Calculated properties

Ti2FeIr in P4/mmm / PET-OMat-S (machine-learned potential) / lowest Γ-point phonon frequency excluding acoustic modes (imaginary reported as negative) 134.2 cm⁻¹
rhombohedral In3Se3S in R-3m, rhombohedral / PET-MAD-S 1.6 (machine-learned potential) / B0 55 GPa
FeBi2 in I4/mcm / LDA / density of electronic states g(E) within roughly 0.4 eV on either side of the Fermi level 1.027 states/eV per atom / spin polarization ratio near the Fermi energy -55.79 % / maximum local spin moment 2.231 μ_B
Zr4AuAg in P4/mmm, (110) surface, 9.2 Å film / MS-B86bl / density of electronic states g(E) within roughly 0.2 eV on either side of the Fermi level 1.389 states/eV per atom
Ba3Zr2TiO9 in P-3m1, neutral O vacancy (next to 2 Zr), 30-atom cell / r2SCAN+D3(BJ) (remark: doubtful: the moment doesn't fit the electron count, so bands are partly filled on this k-mesh) / net spin magnetisation per cell 1.475 μ_B / maximum local spin moment 0.190 μ_B
hexagonal Ti4AuZnC2 (titanium gold zinc carbide) in P-6m2, hexagonal / PET-OMAD-S (machine-learned potential) / VRH shear modulus G 65.10 GPa / polycrystalline Young's modulus (Hill) 168.7 GPa / elastic constant C11 247.0 GPa / elastic constant C12 94.10 GPa / elastic constant C13 81.60 GPa / elastic constant C33 233.0 GPa
InAlB2N4 in Pm, neutral B vacancy (site 1 of 2), 32-atom cell / PBE0 / calculated largest gap near EF 1.859 eV / net spin magnetisation per cell 3 μ_B / maximum local spin moment 0.545 μ_B
Ti2Cu3Al in P63/mmc / r2SCAN+D3(BJ)-ATM / density of electronic states g(E) within roughly 0.4 eV on either side of the Fermi level 0.637 states/eV per atom / spin polarization ratio near the Fermi energy 14.14 % / maximum local spin moment 1.178 μ_B
rhombohedral BaCu3S3 (barium copper sulfide) in R-3, rhombohedral, neutral sulfur-on-copper antisite defect (S(Cu)), 28-atom simulation cell, with respect to the elemental phases / optB88-vdW (remark: doubtful: it includes the strain energy of another functional's geometry) / defect formation enthalpy ΔHf 1.7 eV
monoclinic ordered Hf0.75Ti0.25S0.5Se1.5 in C2, monoclinic, two-dimensional (2D) nanosheet, 2 layers thick / HSE06+D3 / calculated band gap 0.9 eV
tetragonal Ca-Hf-Pd compound CaHfPd6 in P4/mmm, tetragonal, sodium dopant on a calcium site (Na(Ca)), 1-in-4 replacement / r2SCAN+SOC (remark: doubtful: it includes the strain energy of another functional's geometry) / ΔE_sub 2.0 eV
monoclinic YLuH2O2S2 in Pm, monoclinic / GGA-PBEsol / calculated band gap 2.5 eV
rhombohedral In3Al2N2P3(11-20) in R3m, rhombohedral, slab thickness = 7.6 Å / optB88-vdW (remark: doubtful: it includes the strain energy of another functional's geometry) / surface formation energy 0.9 J/m2
triclinic Pb5Sn2S7 (lead tin sulfide) in P-1, triclinic, (001) facet, slab thickness = 9.2 Å / HSE06 / VBM depth below vacuum 4.9 eV
tetragonal Hf2MoSi2 (hafnium molybdenum silicide) in P4/mbm, tetragonal / GGA-PBEsol / density of electronic states g(E) within roughly 0.4 eV on either side of the Fermi level 0.359 states/eV per atom / VRH shear modulus G 120.4 GPa / polycrystalline Young's modulus (Hill) 296.6 GPa / elastic constant C11 338.3 GPa / elastic constant C12 130.3 GPa / elastic constant C13 113.8 GPa
cubic NpN (neptunium nitride) in Fm-3m, cubic, (001) facet, slab thickness = 9.6 Å / PET-OMat-S (machine-learned potential) / surface formation energy 1.1 J/m2